According to revTPSS, the (100) surface of Ga2AlSbAs2 (Imm2) (6.2 Å film) (remark: doubtful: it includes the strain energy of another functional's geometry) has a surface energy per unit area of 0.62 J/m2.

At the MACE-MPA-0 (machine-learned potential) level, a neutral Cd vacancy (site 5 of 5) in Cd5S3Se2 (R3m) (30-atom cell, from the pure elements) shows an E_form of 2.89 eV.

According to rev-vdW-DF2, Bi substituting for Se in MoSeTe (P-6m2) (1 in 8) has a theoretical largest energy gap near the Fermi level of 0.455 eV and a theoretical gap between the highest occupied and lowest unoccupied levels of 0.000 eV.

Experiment gives the (110) surface of GaP (F-43m) a surface energy of 1.5 J/m² (single crystal, (110) face, indentation bend fracture). At the SevenNet-0 (machine-learned potential) level, the (110) surface of zinc-blende GaP (F-43m) (3.9 Å film) shows a surface energy per unit area of 0.57 J/m2.

At the DFT-r2SCAN level, Ta2Te3S (P3m1) shows a D(E) averaged from about 0.4 eV below to about 0.4 eV above E_F of 0.545 states/eV per atom.

According to DFT-PBE, the (11-20) surface of Ti2GaAs3 (P-6m2) (7.2 Å film) has a mean nearest-neighbour distance of 2.489 Å, a vertical distance between the film's topmost and bottommost nuclei of 6.219 Å and a shortest nearest-neighbor distance of 2.395 Å.

According to DFT (LDA), LaAlGe (110) (I41md) (6.0 Å film) has a surface energy per unit area of 1.17 J/m2.

According to DFT (LDA), ordered NiGe0.5Si0.5 (100) (P21) (9.1 Å film) has a theoretical energy band gap of 0.00 eV.

According to DFT-PBE, a neutral vacant Ti site (VTi) (site 2 of 2) in Ti3MoSi8 (Imm2) (36-atom cell) has an average displacement of first-nearest-neighbor atoms away from the defect site of -0.111 Å and a greatest distance moved by any host atom of 0.214 Å.

According to PBE+D3, N at the C position (NC) (site 2 of 7) in SnSi6C7 (R3m) (4.76% N) has a theoretical largest energy gap near the Fermi level of 0.247 eV and a theoretical gap between the highest occupied and lowest unoccupied levels of 0.000 eV.

Measurements on CdS (phase not stated) find an ionisation energy of 6.7 eV (single crystal, (110) face, 1x1 surface). According to DFT-PBEsol, the (110) surface of zinc-blende CdS (F-43m) (12.4 Å film) has an ionisation energy of 5.98 eV.

According to DFT-r2SCAN, GeSiN2O (P21) (remark: doubtful: it includes the strain energy of another functional's geometry) has a formation enthalpy of -1.26 eV atom⁻¹.

According to DFT-r2SCAN, L12 Fe3Pt (111) (6.5 Å film) has a total magnetic moment per atom of 2.35 μB per atom.

According to DFT-r2SCAN, ordered In0.75Ga0.25P0.25Sb0.5As0.25 (Pmm2) has a mean atomic volume of 29.5 Å^3/atom.

At the DFT (LDA) level, a sheet of PbSiAs2 (R3m) (1 layer) (remark: doubtful) shows an E_vac − E_CBM of 3.71 eV.

When SnS2 (P-3m1) is measured, the electron affinity is 4.16 eV (single crystal, 300 K, slight surface contamination, possible band bending, XPS and IPES). At the RPBE+D3(BJ) level, a sheet of 2H-SnS2 (P-3m1) (1 layer) shows an E_vac − E_CBM of 5.38 eV.

At the DFT (LDA) level, a (11-20) film of TiS (about 11 Å thick, with Te for the outermost S) shows a total magnetic moment per atom of 0.06 μB per atom.

At the DFT (LDA) level, a neutral P-on-Sb antisite (PSb) in Ga3PAsSb (Imm2) (30-atom cell, from the pure elements) (remark: doubtful: it includes the strain energy of another functional's geometry) shows an E_form of -0.58 eV.

At the PET-MAD-S 1.6 (machine-learned potential) level, a neutral vacant Ga site (VGa) in ordered Ga0.5Al0.5Sb (P3m1) (36-atom cell, from the pure elements) shows an E_form of 2.63 eV.

According to DFT-r2SCAN, NiCu2 (010) (Immm) (10.6 Å film) has a D(E) averaged from about 0.2 eV below to about 0.2 eV above E_F of 0.705 states/eV per atom.

Measurements on Sb (R-3m) find a = 4.307, c = 11.273 Å (rhombohedral, hexagonal axes) and a density of 6.684 g/cm³ (hexagonal, 298 K). At the DFT-r2SCAN level, rhombohedral Sb (R-3m) shows an a-axis lattice constant of 4.345 Å, a c lattice constant of 11.56 Å, a mass per unit volume of 6.420 g/cm^3, a mean nearest-neighbour distance of 2.928 Å and a shortest nearest-neighbor distance of 2.928 Å.

According to DFT-PBEsol, ordered InAs0.75Sb0.25 (I-42m) has a mean atomic volume of 29.8 Å^3/atom.

At the PBE+D3 level, a (0001) film of Ge3N4 (about 8 Å thick, with P for the outermost N) shows an E_vac − E_CBM of 4.64 eV.

In experiments on Pt (Fm-3m), a = 3.924 Å (cubic) and the density is 21.5 g/cm³ (fc cubic, 293 K). At the DFT-PBE level, Pt (Fm-3m) shows an a-axis lattice constant of 3.967 Å, a mass per unit volume of 20.75 g/cm^3, a mean nearest-neighbour distance of 2.805 Å and a shortest nearest-neighbor distance of 2.805 Å.